| formula | symmetry | case | method | remark | result |
|---|---|---|---|---|---|
| V4SnN2Se | P-6m2 | - | r2SCAN meta-GGA | doubtful | V/N 13 Å3/atom |
| ordered In0.25Al0.75Sb0.25As0.75 | P3m1 | +3% biaxial (10-10) strain at constant perpendicular cell length | r2SCAN+SOC | - | strain energy per atom 21.45 meV/atom; average in-plane stress (tensile positive) 4.160 GPa |
| LiNiBr4 | I-4 | - | HSE06 hybrid DFT | not the ground state | V/N 33 Å3/atom |
| Y2Sc2O | P4/mmm | - | BEEF-vdW | - | V/N 22 Å3/atom |
| Rb2HfCl2Br4 | C2/m | - | DFT-LDA | doubtful | reciprocal of the direction-averaged inverse hole effective mass 1.250 m₀ |
| barium diazenide | I4/mmm | in the SrN2 lattice | DFT (PBEsol) | - | density of states within about 0.2 eV of the Fermi energy 0.477 states/eV per atom |
| CrB-type YCo | Cmcm | - | DFT (PBEsol) | - | softest optical mode frequency at q = 0 (negative if unstable) 108.8 cm⁻¹ |
| V5Ir | Cmmm | - | HSE03+SOC | - | computed band gap Eg 0.0 eV |